At the DFT-r2SCAN level, In15Sn16SbO56 (R-3m) shows a density ρ of 7.15 g/cm3, an energy relative to competing phases of 105 meV per atom and an E_coh per atom of 4.58 eV/atom.
At the DFT-r2SCAN level, RaAcS2 (I41/amd) shows a density ρ of 6.77 g/cm3, an energy relative to competing phases of 63 meV per atom, an E_coh per atom of 4.94 eV/atom and a N(E_F) of 0.39 per eV per atom.
According to revTPSS, Ni17B8 (Fm-3m) has a density ρ of 7.78 g/cm3 and a N(E_F) of 0.41 per eV per atom.
At the DFT-r2SCAN level, Ti4SnSb3 (P63/mmc) shows a density ρ of 6.34 g/cm3, an energy relative to competing phases of 43 meV per atom, an E_coh per atom of 4.18 eV/atom and a N(E_F) of 0.65 per eV per atom.
According to DFT-r2SCAN, ordered TiGe0.25Si1.75 (P-1) has a density ρ of 4.42 g/cm3, an energy relative to competing phases of 21 meV per atom, an E_coh per atom of 5.13 eV/atom and a N(E_F) of 0.23 per eV per atom.
According to r²SCAN+rVV10, Ba3Cr4P4 (I4/mmm) has a density ρ of 4.62 g/cm3, an energy relative to competing phases of 42 meV per atom, an E_coh per atom of 4.08 eV/atom and a N(E_F) of 0.52 per eV per atom.
According to DFT-r2SCAN, Mn2Ga5 (P4/mbm) has a density ρ of 7.32 g/cm3, an energy relative to competing phases of 18 meV per atom, an E_coh per atom of 3.10 eV/atom and a N(E_F) of 0.35 per eV per atom.
According to DFT-r2SCAN, TaW10Mo3As (P4mm) has a density ρ of 16.47 g/cm3, an energy relative to competing phases of 43 meV per atom, an E_coh per atom of 7.21 eV/atom and a N(E_F) of 0.45 per eV per atom.
At the DFT-r2SCAN level, La2Cu2Se3S (P21) shows a density ρ of 6.19 g/cm3, an energy relative to competing phases of 8 meV per atom and an E_coh per atom of 4.86 eV/atom.
According to r²SCAN+rVV10, Cd2(NH3)F4 (R-3m) has a density ρ of 4.84 g/cm3, an energy relative to competing phases of 65 meV per atom and an E_coh per atom of 3.42 eV/atom.
At the DFT-r2SCAN level, CsCu5AuP2 (P4/nmm) shows a density ρ of 6.97 g/cm3, an energy relative to competing phases of 15 meV per atom, an E_coh per atom of 3.60 eV/atom and a N(E_F) of 0.29 per eV per atom.
According to DFT-r2SCAN, Nb3Cu2Bi2 (I4/mmm) has a density ρ of 9.35 g/cm3, an energy relative to competing phases of 124 meV per atom, an E_coh per atom of 4.45 eV/atom and a N(E_F) of 0.56 per eV per atom.